Relaxed structures from a DFT study of interstitial O near the interface of Al2O3 on Al0.25Ga0.75N(0001)

They can include metastable forms and reference structures, such as a clean host or a free molecule. Learned potentials proposed many of the starting structures, and made any amorphous part.

A periodic cell (Al142Ga112H8N150O159, charge -1, net moment 1 μB), relaxed in HSE06:
571
Lattice="11.037 11.47 0 -11.92 11.47 0 -0.3357 -0.4538 23.5157" pbc="T T T"
N -8.433 12.359 0.01
N 3.044 12.355 0.022
N 5.131 14.647 0.048
N -6.346 14.655 0.043
N 2.524 4.002 0.117
N -0.531 4.793 0.119
N -3.638 5.491 0.07
N 0.797 10.091 0.066
N 2.082 15.466 0.122
N -0.972 16.267 0.112
N -4.078 16.971 0.07
N 0.353 21.563 0.06
N 0.352 1.683 0.204
N 4.709 6.296 0.203
N -4.562 8.592 0.182
N 6.919 8.597 0.193
N -7.536 9.33 0.245
N -0.087 13.153 0.202
N -3.197 13.871 0.151
N 8.28 13.867 0.161
N 4.265 17.758 0.195
N 1.733 7.082 0.286
N -1.439 7.841 0.325
N 3.943 9.333 0.258
N -2.368 10.923 0.321
N 9.112 10.922 0.332
N -5.388 11.636 0.313
N 6.091 11.634 0.326
N 1.288 18.552 0.276
N -1.88 19.317 0.324
Ga -8.919 10.626 0.747
Al -6.751 12.932 0.721
Al 4.727 12.927 0.734
Ga 1.737 13.648 0.731
Ga -9.742 13.653 0.721
Ga -1.444 14.479 0.749
Ga -4.572 15.193 0.682
Ga 6.903 15.186 0.693
Ga -1.005 3.006 0.758
Ga 1.219 5.255 0.808
Ga -1.91 5.998 0.81
Ga -4.946 6.759 0.772
Ga 2.561 10.624 0.765
Ga -0.527 11.34 0.805
Ga -7.606 15.941 0.762
Ga 3.873 15.935 0.766
Ga 0.776 16.726 0.805
Ga -2.349 17.473 0.808
Ga -5.385 18.236 0.783
Al 3.041 19.041 0.836
Ga -0.966 22.811 0.813
Al 3.485 7.576 0.85
Ga 0.352 8.352 0.854
Ga -2.813 9.093 0.888
Ga 8.666 9.093 0.903
Al -5.818 9.836 0.852
Al 5.661 9.837 0.868
Al -3.64 12.191 0.875
Al 7.839 12.188 0.889
Ga -0.088 19.825 0.854
N -0.966 2.969 2.711
N 4.307 4.497 2.719
N -4.961 6.789 2.723
N 6.519 6.801 2.738
N 3.396 7.562 2.738
N -5.823 9.887 2.736
N -8.937 10.669 2.702
N 2.548 10.668 2.725
N -0.531 11.371 2.747
N -6.755 12.867 2.663
N 4.726 12.863 2.678
N -9.773 13.644 2.693
N 1.709 13.639 2.704
N -1.404 14.442 2.701
N -4.521 15.202 2.676
N 6.953 15.192 2.691
N 3.87 15.959 2.726
N 2.951 19.024 2.72
N 1.237 5.302 2.761
N -1.869 6.011 2.764
N 0.392 8.307 2.795
N -2.751 9.088 2.801
N 8.723 9.091 2.819
N 5.657 9.891 2.754
N 10.946 11.372 2.756
N -3.679 12.154 2.751
N 7.798 12.151 2.767
N 0.795 16.773 2.757
N -2.309 17.486 2.763
N -0.05 19.78 2.794
Ga 2.548 3.974 3.349
Ga -7.626 9.363 3.323
Al -5.421 11.653 3.321
Al 6.059 11.653 3.345
Al -8.489 12.399 3.319
Al 2.998 12.4 3.342
Ga -3.187 13.951 3.341
Ga -6.283 14.675 3.298
Ga 5.193 14.664 3.323
Ga 2.105 15.447 3.347
Ga 0.365 1.699 3.362
Ga -0.531 4.746 3.385
Ga -3.65 5.5 3.357
Ga 4.75 6.285 3.356
Al 1.68 7.044 3.379
Ga -1.411 7.804 3.381
Ga -4.522 8.568 3.377
Ga 6.951 8.579 3.41
Ga 3.865 9.367 3.354
Ga 0.806 10.116 3.401
Ga -2.316 10.886 3.38
Ga 9.163 10.889 3.4
Ga -0.08 13.168 3.355
Ga 8.292 13.944 3.359
Ga -0.973 16.218 3.382
Ga -4.089 16.976 3.358
Ga 4.306 17.754 3.35
Al 1.238 18.515 3.375
Ga -1.851 19.277 3.388
Ga 0.367 21.588 3.404
N -5.399 11.645 5.218
N 6.082 11.648 5.246
N -8.531 12.362 5.225
N -6.269 14.704 5.244
N 0.318 1.722 5.319
N -2.692 2.473 5.318
N 2.549 3.971 5.301
N -0.547 4.704 5.343
N -3.664 5.537 5.309
N -6.684 6.315 5.306
N 4.797 6.316 5.312
N 1.668 7.033 5.277
N -1.438 7.834 5.33
N -4.473 8.54 5.315
N -7.658 9.38 5.261
N 3.841 9.387 5.304
N -10.647 10.128 5.349
N 0.827 10.126 5.346
N -2.3 10.833 5.33
N 2.964 12.366 5.259
N -0.128 13.19 5.312
N -3.133 13.952 5.297
N 5.204 14.683 5.281
N 2.104 15.445 5.298
N -0.991 16.177 5.34
N -4.104 17.016 5.31
N 1.224 18.505 5.273
N -1.881 19.309 5.338
N 6.991 8.563 5.361
N 9.177 10.838 5.352
Ga -5.854 9.824 5.831
Ga -6.766 12.923 5.828
Ga -4.061 3.73 5.92
Ga 4.325 4.505 5.897
Ga -1.871 6.023 5.922
Al -4.944 6.801 5.906
Al 6.534 6.805 5.913
Ga -8.05 7.588 5.922
Ga 3.432 7.58 5.921
Ga 0.35 8.324 5.94
Al -2.744 9.08 5.921
Al 8.739 9.085 5.938
Ga 5.634 9.867 5.921
Al -8.916 10.634 5.934
Al 2.553 10.631 5.93
Ga 7.848 12.148 5.932
Ga -3.62 12.154 5.884
Ga 4.736 12.898 5.905
Ga 1.655 13.662 5.949
Al -1.414 14.429 5.946
Ga -4.504 15.203 5.913
Ga 3.88 15.978 5.893
Ga -2.312 17.497 5.927
Ga -0.088 19.8 5.945
Ga -0.082 -0.081 5.973
Ga 2.106 2.184 5.964
Al -0.968 2.955 5.953
Ga 1.23 5.248 5.956
Ga -0.53 11.387 5.965
Ga 0.784 16.726 5.953
N -5.893 9.802 7.737
N -6.778 12.956 7.744
N 4.283 4.493 7.838
N -4.938 6.802 7.794
N 6.542 6.805 7.8
N -2.723 9.097 7.816
N 8.76 9.1 7.833
N -8.884 10.617 7.838
N 2.571 10.606 7.831
N -3.629 12.177 7.849
N 3.834 15.965 7.832
N -0.045 -0.05 7.929
N 2.081 2.218 7.941
N -0.968 2.903 7.863
N -4.034 3.698 7.871
N 1.262 5.223 7.931
N -1.853 6.011 7.862
N -8.041 7.631 7.869
N 3.439 7.621 7.872
N 0.354 8.315 7.888
N 5.59 9.875 7.869
N -0.501 11.42 7.921
N 7.849 12.175 7.89
N 4.724 12.913 7.856
N 1.621 13.697 7.926
N -1.417 14.375 7.855
N -4.475 15.169 7.863
N 0.816 16.699 7.924
N -2.295 17.484 7.867
N -0.084 19.794 7.892
Ga -5.446 11.629 8.201
Ga -6.719 6.308 8.415
Ga 4.767 6.293 8.419
Ga -4.523 8.627 8.434
Ga 6.969 8.614 8.445
Ga -6.283 14.682 8.444
Ga 5.191 14.706 8.441
Al -2.72 2.45 8.463
Al 2.586 3.962 8.492
Ga -0.562 4.719 8.508
Ga -3.633 5.525 8.467
Ga 1.686 7.051 8.513
Ga -1.42 7.795 8.504
Al -7.59 9.392 8.514
Al 3.861 9.374 8.478
Ga -10.64 10.103 8.55
Ga 0.81 10.096 8.54
Ga -2.295 10.884 8.5
Ga 9.208 10.887 8.507
Ga 6.066 11.661 8.509
Ga 2.959 12.392 8.516
Al -0.11 13.16 8.547
Al -3.17 13.915 8.464
Al 2.134 15.444 8.48
Ga -1.004 16.189 8.508
Ga -4.072 16.987 8.473
Ga 1.251 18.531 8.515
Ga -1.85 19.266 8.512
Al 0.352 1.69 8.556
Ga -8.463 12.39 8.569
O -6.059 11.422 9.879
N -2.697 2.478 10.345
N -6.707 6.278 10.33
N 4.781 6.263 10.335
N -3.111 13.967 10.337
N 2.664 3.983 10.403
N -3.667 5.55 10.413
N -4.55 8.742 10.372
N 6.946 8.693 10.379
N -7.643 9.376 10.411
N 3.861 9.404 10.376
N -2.244 10.868 10.435
N -6.293 14.685 10.382
N 5.17 14.736 10.377
N 2.216 15.454 10.389
N -4.101 16.999 10.422
N 0.316 1.69 10.504
N -0.595 4.703 10.478
N 1.699 7.03 10.486
N -1.413 7.762 10.452
N 0.862 10.045 10.503
N -10.621 10.054 10.517
N 9.222 10.887 10.453
N 6.026 11.673 10.474
N -8.521 12.374 10.547
N 2.934 12.362 10.488
N -0.126 13.156 10.5
N -1.024 16.181 10.476
N 1.249 18.499 10.481
N -1.852 19.233 10.46
Ga -4.069 3.728 10.916
Ga 1.246 5.199 10.898
Ga -4.984 6.9 10.941
Ga -4.506 15.167 10.924
Ga 0.805 16.683 10.898
Al -1.011 2.936 11.041
Ga 6.511 6.855 10.969
Ga -7.982 7.591 11.006
Ga 3.507 7.578 10.985
Ga -2.742 9.108 10.991
Ga 8.755 9.109 11.005
Al 5.601 9.899 10.992
Ga 4.688 12.984 11.037
Al -7.509 15.999 10.986
Al 3.95 16.036 10.978
Ga 2.114 2.227 11.096
Ga 0.343 8.258 11.145
Al -5.846 10.05 11.053
Al -8.905 10.6 11.14
Al 2.561 10.598 11.117
Ga 7.85 12.164 11.056
Ga 1.651 13.708 11.067
Al -1.437 14.422 11.059
Ga -0.09 19.733 11.146
Ga -1.938 6.014 11.169
Ga -11.966 11.298 11.186
Ga -0.495 11.286 11.189
Ga -6.677 12.914 11.16
Ga -2.374 17.479 11.174
Ga -3.379 12.238 11.287
N -5.146 11.83 11.788
H -2.426 12.495 12.52
H 7.893 12.201 12.597
O 1.148 5.008 12.729
O -4.897 7.267 12.728
O 6.615 7.348 12.73
O -6.252 9.68 12.743
O 5.336 9.888 12.732
O 4.298 16.187 12.74
O -7.128 16.27 12.735
O 0.764 16.508 12.738
O -7.673 7.334 12.812
O 3.877 7.448 12.79
O -2.435 8.943 12.819
O -4.556 14.838 12.768
O 6.899 14.83 12.751
O -2.841 20.439 12.83
O -1.082 2.99 12.868
O 2.597 10.793 12.918
O 4.302 13.479 12.868
O -7.266 13.612 12.909
O -1.464 14.587 12.881
O 1.837 2.457 13.008
O -2.469 6.104 13.009
O -0.229 10.692 12.984
O -8.88 10.796 12.963
O 1.447 13.933 12.99
O -2.902 17.589 13.011
O -0.674 22.221 12.998
O 0.225 7.877 13.051
O -0.198 19.373 13.065
Al -3.35 7.624 13.544
Al -6.228 14.894 13.623
Al 5.259 14.851 13.615
Al -3.748 19.122 13.566
Al -2.716 2.847 13.742
Al 0.493 3.582 13.675
Al -6.22 8.151 13.701
Al 5.319 8.265 13.698
Al -3.108 14.32 13.722
Al 0.105 15.086 13.678
Al 3.99 5.995 13.831
Al 0.83 6.383 13.794
Al -7.288 10.612 13.825
Al 4.173 10.715 13.829
Al 0.405 17.875 13.805
Al -0.925 9.182 13.936
Al 3.502 17.378 13.853
Al -1.331 20.7 13.937
Al 2.881 13.647 13.992
Al -8.642 13.731 14.036
Al -10.331 11.205 14.209
Al 1.126 11.152 14.194
O -0.37 5.36 14.608
O -3.291 12.754 14.604
O 8.232 12.755 14.633
O -0.796 16.855 14.624
O 2.394 6.19 14.669
O 1.933 17.614 14.73
Al -2.152 5.703 14.797
O -4.534 8.505 14.753
O 6.966 8.557 14.761
O -6.441 11.821 14.799
O 5.09 11.857 14.825
O 3.677 15.058 14.845
Al -2.593 17.169 14.798
O -6.387 6.68 14.932
O 5.103 6.773 14.928
O -7.267 9.219 14.904
O 4.241 9.294 14.868
O -7.842 15.167 14.86
O -1.887 7.599 14.994
O 2.636 12.186 15.012
O -0.038 12.274 15.034
O -2.34 19.068 15.002
O 0.402 0.821 15.062
O -2.462 3.948 15.052
O 0.748 9.659 15.141
O -2.025 10.188 15.096
O 9.476 10.197 15.12
O -8.901 12.278 15.065
O -5.311 14.395 15.11
O 6.22 14.382 15.095
O -2.91 15.413 15.053
O 0.314 21.163 15.147
Al -1.797 11.915 15.229
Al 9.705 11.921 15.274
O 0.835 3.364 15.411
Al -4.938 12.548 15.392
Al 6.589 12.552 15.438
O 0.402 14.828 15.411
O -3.952 5.839 15.544
O -4.403 17.316 15.532
Al -3.495 9.516 15.814
Al 8.009 9.534 15.842
Al -4.987 7.207 16.012
Al 6.51 7.233 16.012
Al -3.982 4.131 16.186
Al -4.437 15.602 16.18
Al -0.125 4.743 16.339
Al -7.461 12.225 16.337
Al -0.575 16.201 16.343
Al 2.341 6.356 16.437
O -4.238 10.986 16.367
O 7.274 11.006 16.408
Al 4.058 12.219 16.355
Al 0.085 13.387 16.537
Al 1.876 17.804 16.487
Al 0.544 1.932 16.554
Al -7.479 9.006 16.592
Al 4.023 9.022 16.556
Al 3.909 15.343 16.597
Al -7.571 15.374 16.602
O 2.504 8.105 16.747
O -1.178 1.279 16.799
O -1.737 5.69 16.828
Al 0.981 9.116 16.783
O -1.638 12.749 16.753
O -2.19 17.152 16.823
O 2.03 19.558 16.783
Al 0.535 20.611 16.789
O 0.731 6.137 16.898
Al -1.845 7.473 16.907
Al -2.284 18.935 16.914
O -3.503 8.17 16.984
O -5.802 12.774 17.007
O 5.702 12.793 17.038
O 0.277 17.563 16.975
O -3.94 19.642 16.991
O 3.379 13.742 17.135
O -8.094 13.773 17.142
O -6.19 7.913 17.232
O 5.304 7.946 17.23
O 5.487 15.889 17.247
O 3.264 5.145 17.328
O -0.679 8.774 17.308
O -7.562 10.656 17.296
O 3.94 10.655 17.299
O -5.993 15.917 17.255
O 2.827 16.58 17.33
O -1.121 20.245 17.306
O -0.217 3.41 17.56
O -0.675 14.86 17.55
O -2.994 3.701 17.673
O -3.449 15.165 17.67
Al -4.774 11.733 17.888
Al 6.72 11.749 17.929
Al -2.331 13.841 17.937
Al -1.874 2.386 17.962
O -10.42 12.807 18.004
O 1.048 12.788 17.982
O -9.923 9.823 18.38
O 1.556 9.807 18.373
Al -2.403 5.245 18.562
O -3.453 12.548 18.621
Al -2.848 16.703 18.558
O 8.034 12.574 18.659
Al -8.648 13.722 18.816
Al 2.821 13.707 18.812
O -1.76 7.114 18.871
O -2.2 18.576 18.863
Al -6.422 7.575 18.958
Al 5.059 7.589 18.951
Al -1.209 9.203 18.98
Al -1.649 20.678 18.98
O -5.591 10.696 19.067
O 5.891 10.704 19.088
Al -10.411 11.401 19.11
Al 1.064 11.389 19.099
Al -6.034 16.027 19.07
Al 5.443 16.012 19.067
O 2.101 3.597 19.229
O -2.805 10.011 19.227
O 8.674 10.019 19.221
Al -7.412 10.575 19.203
Al 4.07 10.571 19.211
O -0.648 10.921 19.187
O 1.649 15.047 19.224
O -1.085 22.394 19.194
Al 0.271 3.36 19.338
Al 2.918 5.231 19.253
O 4.645 5.93 19.336
O -7.746 8.732 19.259
O 3.732 8.734 19.273
Al -0.184 14.815 19.33
Al 2.478 16.678 19.262
O 4.203 17.385 19.337
O 1.676 6.569 19.374
O 1.251 18.031 19.388
O -0.935 2.063 19.491
O -0.843 4.84 19.504
Al 1.934 8.371 19.533
O -8.528 12.01 19.473
O 2.941 11.998 19.466
O -1.396 13.522 19.474
O -7.135 14.673 19.546
O 4.335 14.661 19.54
O -1.285 16.3 19.501
Al 1.493 19.838 19.524
O -3.954 5.115 19.584
Al -2.1 11.851 19.555
Al 9.393 11.862 19.569
O -4.392 16.59 19.587
Al -0.191 6.572 19.694
Al -4.387 9.606 19.722
Al 7.098 9.607 19.731
Al -0.626 18.033 19.677
O -4.995 8.013 19.812
O 6.482 8.018 19.817
O 0.108 8.429 19.964
O -0.331 19.892 19.951
O -10.346 11.135 21.023
O 1.129 11.128 21.022
O 0.537 3.523 21.222
O 3.034 5.045 21.183
O -7.506 10.532 21.181
O 3.97 10.535 21.191
O -5.216 13.474 21.23
O 6.263 13.469 21.233
O 0.089 14.978 21.219
O 2.593 16.492 21.182
O -9.441 8.599 21.342
O -2.652 11.994 21.284
O 8.837 11.995 21.297
O 2.038 8.594 21.352
O -8.521 13.677 21.433
O 2.955 13.665 21.437
Al -6.703 14.33 21.425
Al 4.773 14.32 21.429
O 5.345 16.141 21.427
O -6.132 16.154 21.43
O -1.114 17.753 21.449
O -2.553 3.761 21.483
Al -3.896 5.04 21.52
O -0.673 6.283 21.46
O -4.263 9.676 21.495
O 7.224 9.678 21.502
Al -8.743 11.851 21.544
O -2.996 15.236 21.481
Al -4.336 16.518 21.52
O -3.472 6.839 21.609
O -6.669 7.558 21.596
O 4.814 7.567 21.609
O -1.469 9.193 21.627
Al 0.463 9.52 21.63
Al 2.728 11.843 21.554
O -3.911 18.317 21.611
O -1.906 20.666 21.62
Al 0.024 20.994 21.625
Al 2.231 3.557 21.748
Al -0.895 4.461 21.714
Al -1.337 15.932 21.706
Al 4.461 5.819 21.848
Al -4.865 7.99 21.753
Al 6.616 7.995 21.763
Al -3.598 13.509 21.772
Al 7.88 13.505 21.781
Al 1.783 15.012 21.753
Al 4.018 17.278 21.84
Al -7.818 8.925 21.895
Al 3.66 8.928 21.906
Al -1.86 7.455 22.014
Al -2.747 10.392 22.017
Al 8.739 10.392 22.029
Al -2.296 18.927 22.012
H 0.006 1.206 22.701
H -0.425 12.679 22.698
H 1.368 6.651 22.782
H -5.694 11.163 22.805
H 5.785 11.161 22.818
H 0.914 18.12 22.773
